First-principles data

tetragonal yttrium niobate (I4₁/a, #88), Te incorporated on the Nb sublattice, 10% Te by HSE06 hybrid DFT => cell length a 5.195 angstrom, unit-cell parameter c 11.00 angstrom, average distance from the dopant site to its 4 nearest neighbors 1.938 angstrom, volume change per atom 0.486 %
scandium aluminate perovskite, S incorporated on the O sublattice (site 2 of 2), 1 in 24 by HSE06 hybrid DFT => cell length a 5.295 angstrom, b lattice parameter 7.264 angstrom, unit-cell parameter c 4.995 angstrom, average distance from the dopant site to its 4 nearest neighbors 2.305 angstrom, volume change per atom 3.838 %
ordered Ga₀.₃₇₅Al₀.₆₂₅P₀.₈₇₅As₀.₁₂₅ (R3m, #160), B incorporated on the Ga sublattice (site 1 of 3), 1 in 9 by r2SCAN meta-GGA => cell length a 3.858 angstrom, unit-cell parameter c 75.69 angstrom, average distance from the dopant site to its 4 nearest neighbors 2.080 angstrom, volume change per atom -1.962 %
Mo₃ReS₄Se₄ (Pmm2, #25) by r2SCAN+D3(BJ) => cell length a 3.216 angstrom, b lattice parameter 12.69 angstrom, unit-cell parameter c 5.633 angstrom
potassium tantalate (C2/m, #12), Ti incorporated on the Ta sublattice (5-fold site), 25% Ti by r2SCAN meta-GGA => cell length a 9.650 angstrom, b lattice parameter 8.370 angstrom, unit-cell parameter c 7.815 angstrom, average distance from the dopant site to its 5 nearest neighbors 1.930 angstrom, volume change per atom -0.728 %
MoSi₆TaW (I4mm, #107) by r2SCAN meta-GGA => cell length a 3.224 angstrom, unit-cell parameter c 23.80 angstrom, density 8.449 g/cc, mean nearest-neighbor separation 2.612 angstrom, minimum interatomic distance 2.579 angstrom
TaSiTe (P4/nmm), I substituting for Te, 1 in 8 by r2SCAN+rVV10 => cell length a 3.514 angstrom, unit-cell parameter c 10.21 angstrom, average distance from the dopant site to its 4 nearest neighbors 2.948 angstrom, volume change per atom 0.481 %
CMn₂Zn, slab model of the (11-20) surface, about 8 Å thick (on the ordered crystal's own axes) by DFT (PBEsol) => cell length a 4.848 angstrom, b lattice parameter 6.460 angstrom, mean nearest-neighbor separation 2.051 angstrom, vertical distance between the top and bottom atoms 7.044 angstrom
Hf₅Te₄ (I4/m, #87) by r2SCAN meta-GGA => cell length a 10.72 angstrom, unit-cell parameter c 3.789 angstrom
kyanite (Al2SiO5) (P-1), Pb substituting for Si (site 2 of 2), 1 in 4 by HSE06 hybrid DFT => cell length a 5.625 angstrom, b lattice parameter 7.271 angstrom, unit-cell parameter c 8.025 angstrom, average distance from the dopant site to its 4 nearest neighbors 1.981 angstrom, volume change per atom 5.183 %
Rb2GeClBr3 (Immm) by DFT (PBEsol) => cell length a 5.163 angstrom, b lattice parameter 5.380 angstrom, unit-cell parameter c 17.08 angstrom
ordered Mg₀.₇₅Hg₀.₂₅S (Cmmm, #65), N incorporated on the S sublattice (next to 2 Hg and 4 Mg), 1 in 16 by r2SCAN meta-GGA => cell length a 7.321 angstrom, b lattice parameter 10.86 angstrom, unit-cell parameter c 3.732 angstrom, average distance from the dopant site to its 6 nearest neighbors 2.323 angstrom, volume change per atom -0.781 %
MoO₂Sc (R-3m, #166) by r2SCAN meta-GGA => cell length a 3.045 angstrom, unit-cell parameter c 18.88 angstrom, density 5.681 g/cc, mean nearest-neighbor separation 2.056 angstrom, minimum interatomic distance 2.050 angstrom
PtPd9Zn2 (P4/mmm) by r2SCAN meta-GGA => cell length a 3.879 angstrom, unit-cell parameter c 11.69 angstrom
MoVS4, I substituting for S (next to 2 Mo and 1 V) in a sheet, 1 in 24 by r2SCAN meta-GGA => cell length a 3.199 angstrom, b lattice parameter 5.560 angstrom, vertical distance between the top and bottom atoms 3.610 angstrom, average distance from the dopant site to its 3 nearest neighbors 2.781 angstrom, ΔA_atom/A_atom 0.817 %
barium orthogermanate (Ama2, #40) by HSE06 hybrid DFT => cell length a 8.188 angstrom, b lattice parameter 10.11 angstrom, unit-cell parameter c 6.070 angstrom, density 5.437 g/cc, mean nearest-neighbor separation 1.989 angstrom, average bond length from Ge to its 4 closest atoms 1.762 angstrom; vs lab value: Ba2GeO4 (orthorhombic, Pnma): density 5.71 g/cm³
2H delafossite silver aluminate, Fe incorporated on the Al sublattice, 1 in 8 by r2SCAN meta-GGA => cell length a 2.900 angstrom, unit-cell parameter c 12.28 angstrom, average distance from the dopant site to its 6 nearest neighbors 2.002 angstrom, volume change per atom 1.587 %
AuCNb₂ (P6₃/mmc, #194), N incorporated on the C sublattice, 1 in 8 by r2SCAN meta-GGA => cell length a 3.161 angstrom, unit-cell parameter c 13.80 angstrom, average distance from the dopant site to its 6 nearest neighbors 2.174 angstrom, volume change per atom -0.205 %
CsScMnBr6 (P312) by HSE06 hybrid DFT => cell length a 6.974 angstrom, unit-cell parameter c 8.215 angstrom
BeTe₃Zn₂ (P3m1, #156) by HSE06 hybrid DFT => cell length a 7.317 angstrom, b lattice parameter 4.225 angstrom, unit-cell parameter c 10.39 angstrom, density 5.404 g/cc, mean nearest-neighbor separation 2.547 angstrom, average bond length from Te to its 4 closest atoms 2.592 angstrom
HfWTi2C4 (R-3m), N substituting for C (next to 3 Hf and 3 Ti), 1 in 16 by r2SCAN meta-GGA => cell length a 3.124 angstrom, unit-cell parameter c 30.44 angstrom, average distance from the dopant site to its 6 nearest neighbors 2.239 angstrom, volume change per atom -0.196 %
K2NiF4-type Ca2GeO4 (I4/mmm) by HSE06 hybrid DFT => cell length a 5.280 angstrom, b lattice parameter 5.280 angstrom, unit-cell parameter c 11.72 angstrom, density 4.407 g/cc, mean nearest-neighbor separation 1.986 angstrom, average bond length from Ge to its 6 closest atoms 1.873 angstrom; vs lab value: a = 3.7, c = 11.88 Å (K2NiF4 type, 298 K, X-ray powder diffraction), density 4.42 g/cm³ (K2NiF4 type, 298 K, X-ray density, X-ray powder diffraction)
4Ha-niobium diselenide, Bi incorporated on the Se sublattice (site 4 of 4), 1 in 24 by r2SCAN+D3(BJ) => cell length a 3.445 angstrom, unit-cell parameter c 25.57 angstrom, average distance from the dopant site to its 3 nearest neighbors 3.076 angstrom, volume change per atom 0.613 %
As₂AuLaZn (P3m1, #156), Ga incorporated on the Zn sublattice, 1 in 9 by r2SCAN meta-GGA => cell length a 4.360 angstrom, unit-cell parameter c 6.955 angstrom, average distance from the dopant site to its 4 nearest neighbors 2.617 angstrom, volume change per atom 0.381 %